First-principles data

DFT (LDA) predicts that C10H4O2S4 in P-1 (remark: doubtful) has a harmonic mean of the directional hole effective masses of 3.553 m_e.
DFT (r2SCAN) predicts that Sc3IrO6 in R-3 (+1% biaxial strain in the (0001) plane) has a harmonic mean of the directional hole effective masses of 2.366 m_e, a strain energy per atom of 1.423 meV per atom and an average in-plane normal stress (+ tensile, − compressive) of 2.091 GPa.
mBEEF predicts that CaAg2C2O6 in #147 (remark: doubtful) has a harmonic mean of the directional hole effective masses of 2.407 m_e.
mBJ gives Ba3As2S8 in #164 (+0.75% biaxial strain in the (0001) plane) a harmonic mean of the directional hole effective masses of 1.012 m_e and a median photon energy hν for optical transitions of 6.930 eV.